[SevenNet-l3i5 (machine-learned potential)] Ru₄Ir₄Ni (space group I4/mmm, no. 139): second-order elastic constant C44 = 154.5 GPa, Poisson's ratio (Hill) = 0.349, aggregate compressional wave velocity V_P = 5.271 km s⁻¹, isotropic aggregate V_S = 2.538 km s⁻¹, θ_D from elastic constants = 352.7 K
[SevenNet-l3i5 (machine-learned potential)] PtCuGa₄ (space group P4/mmm, no. 123): second-order elastic constant C44 = 11.61 GPa, Poisson's ratio (Hill) = 0.444, aggregate compressional wave velocity V_P = 3.233 km s⁻¹, isotropic aggregate V_S = 1.027 km s⁻¹, θ_D from elastic constants = 134.5 K
[SevenNet-0 (machine-learned potential)] ScPd₂In₇ (space group I4/mmm, no. 139): second-order elastic constant C44 = 7.09 GPa, Poisson's ratio (Hill) = 0.436, aggregate compressional wave velocity V_P = 3.100 km s⁻¹, isotropic aggregate V_S = 1.046 km s⁻¹, θ_D from elastic constants = 124.7 K
[hybrid DFT (HSE06)] CdGa2SiAs4 (space group I-42m): second-order elastic constant C44 = 54.22 GPa, Poisson's ratio (Hill) = 0.252, aggregate compressional wave velocity V_P = 4.956 km s⁻¹, isotropic aggregate V_S = 2.853 km s⁻¹, θ_D from elastic constants = 329.8 K
[MACE-MPA-0 (machine-learned potential)] BaGa₃Al (space group I4mm, no. 107): second-order elastic constant C44 = 39.38 GPa, Poisson's ratio (Hill) = 0.252, aggregate compressional wave velocity V_P = 4.027 km s⁻¹, isotropic aggregate V_S = 2.318 km s⁻¹, θ_D from elastic constants = 268.2 K
[PET-OMAD-S (machine-learned potential)] ScMo₂Al₄ (space group I4/mmm, no. 139): second-order elastic constant C44 = 72.85 GPa, Poisson's ratio (Hill) = 0.237, aggregate compressional wave velocity V_P = 6.942 km s⁻¹, isotropic aggregate V_S = 4.075 km s⁻¹, θ_D from elastic constants = 530.5 K
[SevenNet-l3i5 (machine-learned potential)] RuAl₅ (space group I4/mcm, no. 140): second-order elastic constant C44 = 31.80 GPa, Poisson's ratio (Hill) = 0.374
[EAM (force field)] Fe8Ni (space group I4/mmm): second-order elastic constant C44 = 141.8 GPa, Poisson's ratio (Hill) = 0.318, aggregate compressional wave velocity V_P = 6.162 km s⁻¹, isotropic aggregate V_S = 3.184 km s⁻¹, θ_D from elastic constants = 470.0 K
[PET-MAD-S 1.6 (machine-learned potential)] Hf₂Rh₂In (space group P4/mbm, no. 127): second-order elastic constant C44 = 61.68 GPa, Poisson's ratio (Hill) = 0.339, aggregate compressional wave velocity V_P = 4.331 km s⁻¹, isotropic aggregate V_S = 2.136 km s⁻¹, θ_D from elastic constants = 270.9 K
[DFT (PBEsol)] Ru₅Sn₇ (space group I4mm, no. 107): second-order elastic constant C44 = 52.83 GPa, Poisson's ratio (Hill) = 0.329
[SevenNet-0 (machine-learned potential)] BaAgF₆ (space group R3̄m, no. 166): second-order elastic constant C44 = 11.15 GPa, Poisson's ratio (Hill) = 0.378, aggregate compressional wave velocity V_P = 3.799 km s⁻¹, isotropic aggregate V_S = 1.681 km s⁻¹, θ_D from elastic constants = 225.8 K
[PET-OMat-S+D3(BJ) (machine-learned potential)] Ag₃Ga₂AlS₆ (space group I4̄, no. 82): second-order elastic constant C44 = 21.92 GPa, highest Gamma-point phonon wavenumber of the calculated cell = 457.5 cm^-1, Poisson's ratio (Hill) = 0.380, aggregate compressional wave velocity V_P = 4.559 km s⁻¹, isotropic aggregate V_S = 2.009 km s⁻¹, θ_D from elastic constants = 244.4 K
[PET-OMat-S (machine-learned potential)] Sc₃GeS₂ (space group P3̄m1, no. 164): second-order elastic constant C44 = 68.95 GPa, Poisson's ratio (Hill) = 0.281
[PET-OMAD-S (machine-learned potential)] Zr₅Ga₃ (space group I4/mcm, no. 140): second-order elastic constant C44 = 22.93 GPa, Poisson's ratio (Hill) = 0.327, aggregate compressional wave velocity V_P = 4.693 km s⁻¹, isotropic aggregate V_S = 2.377 km s⁻¹, θ_D from elastic constants = 295.6 K
[PET-OMat-S (machine-learned potential)] PdZnIn₄ (space group P4/mmm, no. 123): second-order elastic constant C44 = 21.34 GPa, Poisson's ratio (Hill) = 0.318, aggregate compressional wave velocity V_P = 3.113 km s⁻¹, isotropic aggregate V_S = 1.608 km s⁻¹, θ_D from elastic constants = 187.0 K
[DFT (PBEsol)] Ta3Se12I (space group P4/mnc): second-order elastic constant C44 = 0.95 GPa, Poisson's ratio (Hill) = 0.343
[MACE-MPA-0 (machine-learned potential)] Co₂PdNi (space group P3m1, no. 156): second-order elastic constant C44 = 54.61 GPa, Poisson's ratio (Hill) = 0.330
[PET-OMat-S (machine-learned potential)] Ni9Si2Sb (space group P4/mmm): second-order elastic constant C44 = 103.5 GPa, Poisson's ratio (Hill) = 0.305
[revPBE0] Cs₂MgBr₄ (space group I4/mmm, no. 139): second-order elastic constant C44 = 4.21 GPa, highest Gamma-point phonon wavenumber of the calculated cell = 222.0 cm^-1, Poisson's ratio (Hill) = 0.273, aggregate compressional wave velocity V_P = 2.372 km s⁻¹, isotropic aggregate V_S = 1.326 km s⁻¹, θ_D from elastic constants = 129.0 K
[MACE-MPA-0+D3(BJ) (machine-learned potential)] Ca2BiSbO6 (space group R-3): second-order elastic constant C44 = 55.62 GPa, Poisson's ratio (Hill) = 0.303
[DFT (PBEsol)] Hf₂Pt₂AlSb (space group I4̄2d, no. 122): second-order elastic constant C44 = 78.76 GPa, highest Gamma-point phonon wavenumber of the calculated cell = 303.4 cm^-1, Poisson's ratio (Hill) = 0.305, aggregate compressional wave velocity V_P = 4.469 km s⁻¹, isotropic aggregate V_S = 2.369 km s⁻¹, θ_D from elastic constants = 289.8 K
[EAM (force field)] PtPd₃Cu₃ (space group R3̄, no. 148): second-order elastic constant C44 = 41.95 GPa, Poisson's ratio (Hill) = 0.356, aggregate compressional wave velocity V_P = 4.153 km s⁻¹, isotropic aggregate V_S = 1.965 km s⁻¹, θ_D from elastic constants = 277.1 K
[DFT (r2SCAN)] Cs₂MgCdAs₂ (space group P4̄m2, no. 115): second-order elastic constant C44 = 12.28 GPa, Poisson's ratio (Hill) = 0.210, aggregate compressional wave velocity V_P = 2.963 km s⁻¹, isotropic aggregate V_S = 1.794 km s⁻¹, θ_D from elastic constants = 187.0 K
[rVV10] Na2ReI6 (space group P-31m) (remark: not the ground state): second-order elastic constant C44 = 2.53 GPa, highest Gamma-point phonon wavenumber of the calculated cell = 164.2 cm^-1, largest local magnetic moment (spin contribution) = 2.196 μB, Poisson's ratio (Hill) = 0.330
[PET-OMat-S (machine-learned potential)] Ba₂MgAu (space group P4/mmm, no. 123): second-order elastic constant C44 = 13.30 GPa, Poisson's ratio (Hill) = 0.281, aggregate compressional wave velocity V_P = 2.570 km s⁻¹, isotropic aggregate V_S = 1.420 km s⁻¹, θ_D from elastic constants = 141.5 K
[PET-OMat-S (machine-learned potential)] La₂PdCuGe₂ (space group P6̄m2, no. 187): second-order elastic constant C44 = 27.00 GPa, Poisson's ratio (Hill) = 0.347, aggregate compressional wave velocity V_P = 3.901 km s⁻¹, isotropic aggregate V_S = 1.888 km s⁻¹, θ_D from elastic constants = 222.9 K
[PET-OMat-S (machine-learned potential)] Fe₂Mn (space group P3̄m1, no. 164): second-order elastic constant C44 = 67.39 GPa, Poisson's ratio (Hill) = 0.322, aggregate compressional wave velocity V_P = 5.894 km s⁻¹, isotropic aggregate V_S = 3.021 km s⁻¹, θ_D from elastic constants = 450.7 K
[MACE-MPA-0 (machine-learned potential)] NbNi4P2 (space group P42/mnm): second-order elastic constant C44 = 92.79 GPa, Poisson's ratio (Hill) = 0.329, aggregate compressional wave velocity V_P = 6.242 km s⁻¹, isotropic aggregate V_S = 3.153 km s⁻¹, θ_D from elastic constants = 461.1 K
[DFT (LDA)] PoSbBr (space group P3m1): second-order elastic constant C44 = 22.86 GPa, Poisson's ratio (Hill) = 0.276
[MACE-MPA-0 (machine-learned potential)] CaCoF4 (space group I41/a) (remark: doubtful: the cell is unstable against strain in DFT): second-order elastic constant C44 = 23.30 GPa, Poisson's ratio (Hill) = 0.339, aggregate compressional wave velocity V_P = 5.443 km s⁻¹, isotropic aggregate V_S = 2.686 km s⁻¹, θ_D from elastic constants = 378.4 K
[EAM (force field)] TaWCo4 (space group P-3m1): second-order elastic constant C44 = 55.49 GPa, Poisson's ratio (Hill) = 0.350, aggregate compressional wave velocity V_P = 4.822 km s⁻¹, isotropic aggregate V_S = 2.317 km s⁻¹, θ_D from elastic constants = 330.6 K
[SevenNet-l3i5 (machine-learned potential)] RbKSc2As2O (space group I4mm): second-order elastic constant C44 = 11.16 GPa, Poisson's ratio (Hill) = 0.243, aggregate compressional wave velocity V_P = 4.119 km s⁻¹, isotropic aggregate V_S = 2.399 km s⁻¹, θ_D from elastic constants = 274.0 K